Simulation summary

With r2SCAN+U, we obtain for a (010)-oriented surface of NaCaMn2(HPO4)2(PO4) (C2/c, #15) (outermost layer Na, subsurface a half layer of H4O4 and 2 O) a calculated surface gap of 3.89 eV.
With r2SCAN+rVV10, we obtain for a (011)-oriented surface of cotunnite-type EuCl2 (outermost layer Cl, subsurface Cl and Eu) a calculated surface gap of 1.04 eV.
With r2SCAN+U, we obtain for the (110) surface of Cs2KCoF6 (Immm) (ending in half a plane of Cs over F) a calculated surface gap of 2.54 eV.
With DFT (r2SCAN), we obtain for a (120)-oriented surface of wurtz-stannite Ag2CdSiS4 (outermost layer Ag, subsurface S, Cd (out of CdS), S (out of CdS) and S) a calculated surface gap of 1.52 eV.
Calculations on a (0001)-oriented surface of Bi6GeSe10 (R-3m, #166) (outermost layer Se, subsurface Bi, Se, Bi, Se, Se, Bi, Se and Ge) with r2SCAN+rVV10 yield a calculated surface gap of 0.64 eV.
Calculations on a (10-12)-oriented surface of Sr3HfTi2O9 (P-3m1, #164) (outermost layer a half layer of O, subsurface Sr3HfTi2O3) with DFT (r2SCAN) yield a calculated surface gap of 2.57 eV.
Calculations on a (11-20)-oriented surface of NaNd3GeS7 (P63, #173) (outermost layer a half layer of Na2Ge2S2, subsurface 2 S) with DFT (r2SCAN) (remark: 4f levels left out) yield a calculated surface gap of 2.01 eV.
Calculations on a (10-14)-oriented surface of FeIn(BO3)2 (R-3, #148) (outermost layer O, subsurface O and FeInB2O2) with r2SCAN+U yield a calculated surface gap of 2.06 eV.
With DFT (r2SCAN), we obtain for a (100)-oriented surface of HfS2 (Fd-3m, #227) (outermost layer HfS2, subsurface HfS2) a calculated surface gap of 0.80 eV.
Calculations on a (100)-oriented surface of beta-SnB4O7 (outermost layer a half layer of SnO, subsurface B) with DFT (r2SCAN) yield a calculated surface gap of 3.64 eV.
With DFT (r2SCAN), we obtain for a (010)-oriented surface of MgIn2F4 (C2/c, #15) (outermost layer 2 In, subsurface 2 F and MgF2) a calculated surface gap of 1.51 eV.
Calculations on a (001)-oriented surface of Ba3NF3 (P21/m, #11) (outermost layer Ba, subsurface F) with DFT (r2SCAN) yield a calculated surface gap of 1.55 eV.
With DFT (r2SCAN), we obtain for a (011)-oriented surface of Y4Al2O9 (P21/c, #14) (outermost layer a half layer of O, subsurface a half layer of O and Al) a calculated surface gap of 3.11 eV.
With DFT (r2SCAN), we obtain for the (21-34) surface of Sr3MoO6 (R-3) (ending in Sr over SrO6, Sr and 2 Mo) a calculated surface gap of 1.96 eV.
With DFT (r2SCAN), we obtain for a (100)-oriented surface of TiP2O7 (Pa-3, #205) (outermost layer O, subsurface P) a calculated surface gap of 2.20 eV.
With r2SCAN+U, we obtain for a (110)-oriented surface of LaMoO4 (C2/c, #15) (outermost layer La, subsurface O) a calculated surface gap of 1.12 eV.
Calculations on a (101)-oriented surface of In2GeTe (I-42d, #122) (outermost layer a half layer of In, subsurface Te) with r2SCAN+rVV10 yield a calculated surface gap of 0.24 eV.
Calculations on a (01-12)-oriented surface of LaAlH6 (R-3m, #166) (outermost layer H, subsurface 2 H) with DFT (r2SCAN) yield a calculated surface gap of 2.43 eV.
Calculations on the (10-1) surface of CaP7 (P21/c) (ending in Ca over 2 P) with DFT (r2SCAN) yield a calculated surface gap of 0.00 eV.
Calculations on a (110)-oriented surface of MgCrO4 (C2/m, #12) (outermost layer a half layer of O, subsurface a half layer of O and Cr) with DFT (r2SCAN) yield a calculated surface gap of 2.45 eV.
Calculations on a (001)-oriented surface of stannite-type Cu2CdSnTe4 (outermost layer a half layer of Cu, subsurface 2 Te) with r2SCAN+rVV10 yield a calculated surface gap of 0.19 eV.
With DFT (r2SCAN), we obtain for the (010) surface of CaZnO2 (Pna21) (ending in O over CaZn, O and CaZnO) a calculated surface gap of 2.60 eV.
With DFT (r2SCAN), we obtain for a (001)-oriented surface of perovskite YTiO3 (Pnma, #62) (outermost layer 2 O, subsurface O) a calculated surface gap of 0.02 eV.
With r2SCAN+U, we obtain for a (110)-oriented surface of MgFeSi2O6 (C2/c, #15) (outermost layer O, subsurface Fe) a calculated surface gap of 2.95 eV.
Calculations on a (01-1)-oriented surface of BiTaO4 (P-1, #2) (outermost layer O, subsurface O and TaO) with DFT (r2SCAN) yield a calculated surface gap of 3.25 eV.
With r2SCAN+rVV10, we obtain for a (10-1)-oriented surface of BiIn2GaS6 (P21/m, #11) (outermost layer S (out of InS), subsurface In (out of InS) and S) a calculated surface gap of 1.83 eV.
Calculations on a (100)-oriented surface of half-Heusler ZrPtSn (outermost layer a half layer of Pt, subsurface ZrSn) with DFT (r2SCAN) yield a calculated surface gap of 0.00 eV.
Calculations on a (10-10)-oriented surface of Na3Sr3GaP4 (P63mc, #186) (outermost layer Sr, subsurface 2 Na) with r2SCAN+rVV10 yield a calculated surface gap of 1.01 eV.
With DFT (r2SCAN), we obtain for a (102)-oriented surface of ZnNi(CN)4 (P42/mcm, #132) (outermost layer N (out of CN), subsurface C (out of CN) and CN) a calculated surface gap of 3.26 eV.
With DFT (r2SCAN), we obtain for a (101)-oriented surface of LaCuOS (P4/nmm, #129) (outermost layer S, subsurface CuO) a calculated surface gap of 1.82 eV.
Calculations on the (100) surface of Cu(BF4)2 (C2/m) (ending in F over B, F and 2 F) with r2SCAN+rVV10 yield a calculated surface gap of 1.43 eV.
Calculations on the (10-14) surface of BaTa2V2O11 (R-3m) (ending in half a plane of Ta2O6 over V) with DFT (r2SCAN) yield a calculated surface gap of 3.07 eV.